DFT results

When the reaction AsH2C(CH3)3(g) → AsHC(CH3)3* + H* (dissociative adsorption) at two neighbouring rebonded atoms at a step's foot (bare Si and bare Si) on clean 2×1-reconstructed Si(001) surface containing rebonded SB steps (4.73 nm² simulation cell) is calculated with HSE06-D3(BJ)//r2SCAN+rVV10 (remark: not checked against measurements; other bonds change too; the steps were kept buckled, though a level form with spins is lower in some methods), the ΔE_ads before reaction (negative if bound) is -1.93 eV.
When the etch step (*O)SiF3 + CHF3(g) → *OCHF2 + SiF4(g) (CHF3 breaking the last Si-O back bond; once the site has reacted with 1 HF) on a-SiO2 with F at an areal density of 4.1 × 10¹⁴ cm⁻² (Si center with bond distances of 1.56, 1.57 and 1.57 Å to F and 1.61 Å to O before reaction, 1.61 Å bond cleaved, 1.45 nm² simulation cell) is calculated with HSE06-D3(BJ)//r2SCAN+rVV10 with a ωB97M-V cluster correction (remark: not checked against measurements; one patch of a glass that a learned potential made; one site of one small amorphous model; the surface is metastable, as it has a lower form), the energy of adsorption before reaction (negative = favourable) is -0.18 eV, the E_rxn (non-interacting products minus non-interacting reactants) is 0.00 eV, the reaction energy before product desorption (relative to isolated reactants) is -0.23 eV and the desorption energy of the gas-phase product is 0.23 eV.